DFT results

[the RPA on the rivals' mixture (on r²SCAN's orbitals)] monoclinic B8O (space group No. 8): RPA energy relative to competing phases = 23 meV per atom